V_O near the GeO2/Ge(001) interface, 0.6 Å into the amorphous GeO2 from interface 1, total charge 0, reaction: among the atoms of Ge-Ge + NH3, a step that breaks N-H and forms Ge-H / HSE (remark: one path at one site in one model; an end point may not be fully relaxed; the path dips below its start; not checked against measurements) / energy of the initial state relative to the neutral site alone and NH3 in the gas -0.32 eV